Calculated properties

Crystal & Symmetry & Functional & Result \\
\hline
La$_{3}$PS$_{2}$ & Immm, No. 71 & r²SCAN+rVV10 & zz component of the P electric-field-gradient tensor in its principal axis system 0.61 ×10²¹ V/m²; EFG asymmetry (P) 0.84; zz component of the S electric-field-gradient tensor in its principal axis system 0.27 ×10²¹ V/m²; EFG asymmetry (S) 0.79; S quadrupolar coupling constant C$_{Q}$ (absolute value) 0.451 MHz; highest zero-field quadrupole resonance frequency of the S nuclei 0.248 MHz \\
bismuth tetrathiophosphate (BiPS$_{4}$) & P2$_{1}$/c, No. 14 & r²SCAN+rVV10 & zz component of the Bi electric-field-gradient tensor in its principal axis system -10.4 ×10²¹ V/m²; EFG asymmetry (Bi) 0.59; Bi quadrupolar coupling constant C$_{Q}$ (absolute value) 106 MHz; highest zero-field quadrupole resonance frequency of the Bi nuclei 17.1 MHz; zz component of the P electric-field-gradient tensor in its principal axis system -1.45 ×10²¹ V/m²; EFG asymmetry (P) 0.69 \\
AuRuNb & Cmcm, No. 63 & r²SCAN & zz component of the Nb electric-field-gradient tensor in its principal axis system 4.19 ×10²¹ V/m²; EFG asymmetry (Nb) 0.05; Nb quadrupolar coupling constant C$_{Q}$ (absolute value) 32.4 MHz; highest zero-field quadrupole resonance frequency of the Nb nuclei 5.40 MHz; zz component of the Ru electric-field-gradient tensor in its principal axis system 4.62 ×10²¹ V/m²; EFG asymmetry (Ru) 0.55 \\
K$_{2}$CsSbI$_{6}$ & R3, No. 146 & r²SCAN+rVV10 & zz component of the Cs electric-field-gradient tensor in its principal axis system 3.43 ×10²¹ V/m²; EFG asymmetry (Cs) 0.00; Cs quadrupolar coupling constant C$_{Q}$ (absolute value) 0.285 MHz; highest zero-field quadrupole resonance frequency of the Cs nuclei 0.061 MHz; zz component of the Sb electric-field-gradient tensor in its principal axis system -0.40 ×10²¹ V/m²; EFG asymmetry (Sb) 0.00 \\
Zr2MnIr3 & R-3m & r²SCAN & zz component of the Zr electric-field-gradient tensor in its principal axis system 1.38 ×10²¹ V/m²; EFG asymmetry (Zr) 0.45; Zr quadrupolar coupling constant C$_{Q}$ (absolute value) 5.89 MHz; highest zero-field quadrupole resonance frequency of the Zr nuclei 1.70 MHz; zz component of the Mn electric-field-gradient tensor in its principal axis system -4.26 ×10²¹ V/m²; EFG asymmetry (Mn) 0.13 \\
AcBa$_{2}$RbF$_{8}$ & I$\bar{4}$m2, No. 119 & r²SCAN & zz component of the F electric-field-gradient tensor in its principal axis system 1.20 ×10²¹ V/m²; EFG asymmetry (F) 0.74 \\
CrMg$_{3}$N$_{3}$ & P6$_{3}$/mmc, No. 194 & r²SCAN & zz component of the Mg electric-field-gradient tensor in its principal axis system 2.49 ×10²¹ V/m²; EFG asymmetry (Mg) 0.36; Mg quadrupolar coupling constant C$_{Q}$ (absolute value) 12.0 MHz; highest zero-field quadrupole resonance frequency of the Mg nuclei 3.51 MHz; zz component of the Cr electric-field-gradient tensor in its principal axis system -7.23 ×10²¹ V/m²; EFG asymmetry (Cr) 0.66 \\
Cu$_{3}$NdBa$_{2}$O$_{6}$ & P4/mmm, No. 123 & r²SCAN+U & zz component of the Ba electric-field-gradient tensor in its principal axis system 14.1 ×10²¹ V/m²; EFG asymmetry (Ba) 0.00; Ba quadrupolar coupling constant C$_{Q}$ (absolute value) 80.3 MHz; highest zero-field quadrupole resonance frequency of the Ba nuclei 40.1 MHz \\
Ti2FeNiIr2In2 & P-4m2 & r²SCAN & zz component of the Ti electric-field-gradient tensor in its principal axis system -0.87 ×10²¹ V/m²; EFG asymmetry (Ti) 0.85; Ti quadrupolar coupling constant C$_{Q}$ (absolute value) 5.18 MHz; highest zero-field quadrupole resonance frequency of the Ti nuclei 1.03 MHz; zz component of the Fe electric-field-gradient tensor in its principal axis system -0.09 ×10²¹ V/m²; EFG asymmetry (Fe) 0.00 \\
VK$_{2}$FrO$_{4}$ & I$\bar{4}$2m, No. 121 & r²SCAN+U & zz component of the V electric-field-gradient tensor in its principal axis system 0.41 ×10²¹ V/m²; EFG asymmetry (V) 0.00; V quadrupolar coupling constant C$_{Q}$ (absolute value) 0.511 MHz; highest zero-field quadrupole resonance frequency of the V nuclei 0.109 MHz; zz component of the O electric-field-gradient tensor in its principal axis system 1.50 ×10²¹ V/m²; EFG asymmetry (O) 0.84 \\
Ca3PdIn3Sn2 & P-62m & r²SCAN & zz component of the Ca electric-field-gradient tensor in its principal axis system -0.72 ×10²¹ V/m²; EFG asymmetry (Ca) 0.56; Ca quadrupolar coupling constant C$_{Q}$ (absolute value) 0.711 MHz; highest zero-field quadrupole resonance frequency of the Ca nuclei 0.147 MHz; zz component of the Pd electric-field-gradient tensor in its principal axis system 2.26 ×10²¹ V/m²; EFG asymmetry (Pd) 0.00 \\
Pt$_{2}$Pd$_{3}$Y & R$\bar{3}$m, No. 166 & r²SCAN & zz component of the Y electric-field-gradient tensor in its principal axis system -2.06 ×10²¹ V/m²; EFG asymmetry (Y) 0.00; zz component of the Pd electric-field-gradient tensor in its principal axis system 9.77 ×10²¹ V/m²; EFG asymmetry (Pd) 0.47; Pd quadrupolar coupling constant C$_{Q}$ (absolute value) 156 MHz; highest zero-field quadrupole resonance frequency of the Pd nuclei 45.0 MHz \\